Computed values

With r2SCAN+rVV10 with HSE06 band edges, we obtain for the hexagonal Ru(0001)/monoclinic Te2O5(100) interface, lattice match 2 (remark: this method failed a lab check: a barrier's change between two metals on one substrate) an electron barrier of 0.892 eV and a hole barrier of 2.44 eV.